Computed values

[r2SCAN+U] triclinic Mn₂FeWO₆ in P1, No. 1, 300 K: median free path (heat carriers) = 29 nm, median speed (heat carriers) = 2.7 km/s, median lifetime (heat carriers) = 9.0 ps
[r2SCAN with spin–orbit coupling] Ir4Si5 in P21/m, electrons (remark: The undoped crystal's own electrons and holes change the coefficient by 10 μV/K or more up to 10²¹ per cm³ at 300 K, up to 10²¹ at 600 K and up to 10²¹ at 900 K, and the second set's often at heavier doping and lower temperature too. Those values hang on the overlap, and on giving electrons and holes the same relaxation time. HSE06 gives these bands no gap): Seebeck coefficient at 300 K (doping 1e+18 per cm³) = -1 μV/K, Seebeck coefficient at 300 K (doping 1e+19 per cm³) = -1 μV/K, Seebeck coefficient at 300 K (doping 1e+20 per cm³) = -1 μV/K, Seebeck coefficient at 300 K (doping 1e+21 per cm³) = 0 μV/K
[r2SCAN] orthorhombic Ca₃Fe₂N₄ in Imm2, No. 44, 300 K: lattice thermal conductivity within one 100 nm grain (a) = 2.3 W/(m K), lattice thermal conductivity within one 100 nm grain (b) = 3.8 W/(m K), lattice thermal conductivity within one 100 nm grain (c) = 1.8 W/(m K)
[r2SCAN with spin–orbit coupling] cubic Pt₃Ga₇ in Im-3m, No. 229, holes (remark: The undoped crystal's own electrons and holes change the coefficient by 10 μV/K or more up to 10²¹ per cm³ at 300 K, up to 10²¹ at 600 K and up to 10²¹ at 900 K, and the second set's often at heavier doping and lower temperature too. Those values, of which some even have their sign reversed, hang on the overlap, and on giving electrons and holes the same relaxation time. HSE06 gives these bands no gap): Seebeck coefficient at 600 K (doping 1e+18 per cm³) = -1 μV/K, Seebeck coefficient at 600 K (doping 1e+19 per cm³) = -1 μV/K, Seebeck coefficient at 600 K (doping 1e+20 per cm³) = -1 μV/K, Seebeck coefficient at 600 K (doping 1e+21 per cm³) = -4 μV/K
[r2SCAN] hexagonal MoAl₅ in P6₃22, No. 182: resistivity at 300 K = 12.0 μΩ cm
[r2SCAN+U] rhombohedral Ba₂MnB₆O₁₂ in R-3, No. 148 (remark: without LO-TO splitting): highest zone-center phonon = 1539 cm-1
[r2SCAN] anatase hafnium(IV) oxide, 300 K: lattice thermal conductivity (a) = 20 W/(m K), lattice thermal conductivity (b) = 20 W/(m K), lattice thermal conductivity (c) = 8.5 W/(m K) [experiment: HfO2 (phase not stated): thermal conductivity 1.1 W/(m K) (298 K), thermal conductivity 1.73 W/(m K) (ceramic, density 9.0 g/cm3)]
[r2SCAN+U] tavorite-type lithium cobalt fluorosulfate (remark: without LO-TO splitting): highest zone-center phonon = 1174 cm-1
[r2SCAN] monoclinic Mg₂HfO₄ in C2/m, No. 12, 600 K: frequency below which heat is carried (50%) = 59 cm-1, frequency below which heat is carried (90%) = 326 cm-1
[r2SCAN] tetragonal Sc₂MgGa₂ in P4/mbm, No. 127: root mean square Fermi speed = 0.38 ×10⁶ m/s, coupling weighted logarithmic mean phonon energy = 18 meV, coupling weighted root mean square phonon energy = 20 meV, lambda times mean square phonon energy = 160 meV², phonon energy below which half of lambda lies = 18 meV, highest phonon energy = 34 meV
[r2SCAN+U] InMoO4 in C2/c: vibrational free energy (50 K) = 67 meV/atom, vibrational free energy (100 K) = 66 meV/atom, vibrational free energy (200 K) = 57 meV/atom, vibrational free energy (298 K) = 41 meV/atom, vibrational free energy (600 K) = -45 meV/atom, vibrational free energy (1000 K) = -215 meV/atom
[r2SCAN] tetragonal Cs₂Pb(NO₃)₂Cl₂ in I4₁/amd, No. 141: rms displacement along one axis at 0 K (Cs) = 0.055 Å, rms displacement along one axis at 0 K (Pb) = 0.039 Å, rms displacement along one axis at 0 K (N) = 0.063 Å, rms displacement along one axis at 0 K (Cl) = 0.071 Å, rms displacement along one axis at 0 K (O) = 0.080 Å
[r2SCAN] AgC2N3 in P3121: powder d = 0.14 pm/V, largest d with pump and harmonic polarised alike = 0.21 pm/V, Miller ratio = 0.006 pm/V
[r2SCAN with spin–orbit coupling] Ge(TeO3)2 in P21/c, electrons: Seebeck coefficient at 600 K (doping 1e+18 per cm³) = -753 μV/K, Seebeck coefficient at 600 K (doping 1e+19 per cm³) = -554 μV/K, Seebeck coefficient at 600 K (doping 1e+20 per cm³) = -356 μV/K, Seebeck coefficient at 600 K (doping 1e+21 per cm³) = -159 μV/K
[r2SCAN] orthorhombic LaPdGe₂ in Cmcm, No. 63: vibrational free energy (50 K) = 24 meV/atom, vibrational free energy (100 K) = 18 meV/atom, vibrational free energy (200 K) = -5 meV/atom, vibrational free energy (298 K) = -40 meV/atom, vibrational free energy (600 K) = -192 meV/atom, vibrational free energy (1000 K) = -453 meV/atom
[r2SCAN] orthorhombic barium zinc oxide in Cmcm, No. 63: strongest infrared line = 285 cm-1, strongest infrared line's intensity = 589 km/mol, total infrared intensity = 2391 km/mol, highest polar longitudinal frequency = 661 cm-1
[r2SCAN+U and HSE06] rhombohedral In₂AlCrO₆ in R3, No. 146: largest longitudinal e = 2.05 C/m², largest longitudinal d = 9.2 pC/N, largest shear d = 8.1 pC/N, size of hydrostatic d = 6.7 pC/N, largest longitudinal g = 60.8 mV m/N, largest thickness coupling k2 = 11.0 %
[r2SCAN+U] ErMn2O5 in Pbam: rms displacement along one axis at 298 K (Er) = 0.060 Å, rms displacement along one axis at 298 K (Mn) = 0.056 Å, rms displacement along one axis at 298 K (O) = 0.071 Å
[r2SCAN] tetragonal YBi(PO₄)₂ in I-4m2, No. 119: rms displacement at 298 K (Y, c) = 0.058 Å, rms displacement at 298 K (Y, perpendicular to c) = 0.075 Å, rms displacement at 298 K (Bi, c) = 0.061 Å, rms displacement at 298 K (Bi, perpendicular to c) = 0.077 Å, rms displacement at 298 K (P, c) = 0.052 Å, rms displacement at 298 K (P, perpendicular to c) = 0.071 Å
[r2SCAN with spin–orbit coupling] D023 Pd₃Tl (remark: The undoped crystal's own electrons and holes change the coefficient by 10 μV/K or more up to 10²¹ per cm³ at 300 K, up to 10²¹ at 600 K and up to 10²¹ at 900 K, and the second set's often at heavier doping and lower temperature too. Those values, of which some even have their sign reversed, hang on the overlap, and on giving electrons and holes the same relaxation time): undoped carriers of each sign (300 K) = 6.7e+20 per cm³, undoped carriers of each sign (600 K) = 8.1e+20 per cm³, undoped carriers of each sign (900 K) = 1.1e+21 per cm³
[HSE06 with spin–orbit coupling] monoclinic strontium tellurite in P2₁/c, No. 14, holes: highest power factor over relaxation time (300 K) = 15 ×10¹⁰ W/(m K² s), highest power factor over relaxation time (600 K) = 19 ×10¹⁰ W/(m K² s), highest power factor over relaxation time (900 K) = 18 ×10¹⁰ W/(m K² s)
[r2SCAN] orthorhombic CaB₂S₄ in Cccm, No. 66, 600 K: lattice thermal conductivity within one 100 nm grain (a) = 7.7 W/(m K), lattice thermal conductivity within one 100 nm grain (b) = 1.9 W/(m K), lattice thermal conductivity within one 100 nm grain (c) = 1.6 W/(m K)
[r2SCAN+U+rVV10] monoclinic CsTi₂Cl₇ in P2₁/m, No. 11 (remark: without LO-TO splitting): highest zone-center phonon = 404 cm-1
[r2SCAN+U+rVV10] triclinic vanadium tribromide in P-1, No. 2: energy above hull = 0.0 meV/atom, density = 4.39 g/cm³ [experiment: VBr3 (R-3): density 4.2 g/cm³ (293 K, pyknometry)]